Within PW91, NbRuSr2O6 (P4/mmm) is found to have a DOS within ~0.2 eV of EF of 0.248 states/eV per atom, a spin polarization P close to the Fermi level of -43.04 % and a maximum spin magnetic moment on a single atom of 0.873 μ_B. Within DFT (LDA), Sn2NiCu5 (Amm2) (-1% biaxial strain in the (010) plane) is found to have a DOS within ~0.2 eV of EF of 0.381 states/eV per atom and a direction-averaged in-plane stress σip (positive for tension) of -1.831 GPa. TlCu2Te2 (I4/mmm) was studied in LAK, where its DOS within ~0.2 eV of EF equals 0.355 states/eV per atom. Within r2SCAN+SOC, Pt7Sb (Fm-3m) (remark: doubtful) is found to have a DOS within ~0.2 eV of EF of 0.897 states/eV per atom. Within DFT (PBEsol), Zr2InSe3 (P-3m1) is found to have a DOS within ~0.2 eV of EF of 0.593 states/eV per atom. Within TPSS, WTa4N5 (P-6m2) is found to have a DOS within ~0.2 eV of EF of 0.248 states/eV per atom. Within DFT (LDA), CoCuYP2 (I-4m2) is found to have a DOS within ~0.2 eV of EF of 0.339 states/eV per atom. NiFeMn (Imm2) (-2.4% biaxial strain in the (001) plane) was studied in DFT (PBEsol) (remark: doubtful: the average over energy may be far from the value at the Fermi level itself, and can even change the other way), where its DOS within ~0.2 eV of EF equals 1.440 states/eV per atom. An atomically thin sheet of TiPBr (+3% uniaxial strain in its plane, at right angles to a shortest lattice vector) was studied in DFT (PBEsol) (remark: doubtful), where its DOS within ~0.2 eV of EF equals 0.180 states/eV per atom. Within PBE+D3(BJ), Nb2Se3Te (P3m1) (-1% biaxial strain in the (0001) plane) is found to have a DOS within ~0.2 eV of EF of 0.861 states/eV per atom, a strain energy Es of 2.634 meV per atom and a direction-averaged in-plane stress σip (positive for tension) of -1.858 GPa. Within DFT (LDA), NbSiC2 (P3m1) (+2.4% biaxial strain in the (11-20) plane) is found to have a DOS within ~0.2 eV of EF of 0.284 states/eV per atom. NbFeSe4 (P-6m2) (-1.2% biaxial strain in the (0001) plane) was studied in rev-vdW-DF2, where its DOS within ~0.2 eV of EF equals 0.719 states/eV per atom, its spin polarization P close to the Fermi level equals -12.38 %, its maximum spin magnetic moment on a single atom equals 1.598 μ_B, its strain energy Es equals 3.394 meV per atom and its direction-averaged in-plane stress σip (positive for tension) equals -2.107 GPa. AlGaNSb (R3m) was studied in DFT (PBE), where its DOS within ~0.2 eV of EF equals 0.335 states/eV per atom. Within DFT (PBEsol), NiCoMoSi6 (Imm2) is found to have a DOS within ~0.2 eV of EF of 0.275 states/eV per atom. Within DFT (LDA), Zn2CuO3 (P3m1) is found to have a DOS within ~0.2 eV of EF of 0.520 states/eV per atom. PbSiBi2 (P3m1) was studied in AM05+SOC (remark: doubtful), where its DOS within ~0.2 eV of EF equals 0.315 states/eV per atom. Within DFT (PBEsol), Sr2RuO2S2 (I4/mmm) (-1.5% biaxial strain in the (110) plane) is found to have a DOS within ~0.2 eV of EF of 0.551 states/eV per atom, a spin polarization P close to the Fermi level of -20.71 %, a maximum spin magnetic moment on a single atom of 1.076 μ_B, a strain energy Es of 5.299 meV per atom and a direction-averaged in-plane stress σip (positive for tension) of -3.218 GPa. Within DFT (PBEsol), NiCo2Fe (P4/mmm) (-1% biaxial strain in the (100) plane) is found to have a DOS within ~0.2 eV of EF of 0.924 states/eV per atom, a mean carrier speed at the Fermi energy of 2.974 10⁵ m/s, a spin polarization P close to the Fermi level of -55.52 %, a maximum spin magnetic moment on a single atom of 2.564 μ_B, a strain energy Es of 1.719 meV per atom and a direction-averaged in-plane stress σip (positive for tension) of -2.441 GPa. SbNbAs2I2 (P-6m2) was studied in DFT (LDA), where its DOS within ~0.2 eV of EF equals 0.658 states/eV per atom. Al4Ni3Pt (Pm) was studied in DFT (PBEsol), where its DOS within ~0.2 eV of EF equals 0.350 states/eV per atom. Within DFT (r2SCAN), MgAg5Cd4 (P4/mmm) (-3% biaxial strain in the (110) plane, other dimensions held) is found to have a DOS within ~0.2 eV of EF of 0.232 states/eV per atom, a strain energy Es of 24.84 meV per atom and a direction-averaged in-plane stress σip (positive for tension) of -7.520 GPa. ordered Hf0.5Ti0.5Ir2 (F-43m) was studied in DFT (PBE), where its DOS within ~0.2 eV of EF equals 1.050 states/eV per atom. Within DFT (PBE), rock-salt ScN is found to have a DOS within ~0.2 eV of EF of 0.024 states/eV per atom. Within DFT (LDA), FeB-type HfSi (+2% uniaxial strain along [100], other dimensions held) is found to have a DOS within ~0.2 eV of EF of 0.242 states/eV per atom. Within r2SCAN+rVV10, ZrFe2SrO6 (P4/mmm) is found to have a DOS within ~0.2 eV of EF of 0.458 states/eV per atom, a spin polarization P close to the Fermi level of -57.84 % and a maximum spin magnetic moment on a single atom of 3.095 μ_B. AlAg (Pm) (+1.5% biaxial strain in the (001) plane) was studied in DFT (r2SCAN), where its DOS within ~0.2 eV of EF equals 0.269 states/eV per atom, its strain energy Es equals 3.593 meV per atom and its direction-averaged in-plane stress σip (positive for tension) equals 2.277 GPa. InP (I4/mcm) was studied in DFT (r2SCAN), where its DOS within ~0.2 eV of EF equals 0.487 states/eV per atom. Within DFT (PBEsol), C5Si3 (P3m1) is found to have a DOS within ~0.2 eV of EF of 0.154 states/eV per atom. Ga4Na (I4/mmm) (+1% uniaxial strain along [001]) was studied in DFT (r2SCAN), where its DOS within ~0.2 eV of EF equals 0.180 states/eV per atom, its strain energy Es equals 0.784 meV per atom and its axial stress under uniaxial loading (tensile positive) equals 1.243 GPa. Within vdW-DF-C09, AlGa3N3As (P3m1) is found to have a DOS within ~0.2 eV of EF of 0.156 states/eV per atom. Within vdW-DF, Cr3Ta3N4 (P4mm) (remark: doubtful) is found to have a DOS within ~0.2 eV of EF of 0.622 states/eV per atom. Within DFT (LDA), Ag2H2PCl (Amm2) is found to have a DOS within ~0.2 eV of EF of 0.079 states/eV per atom.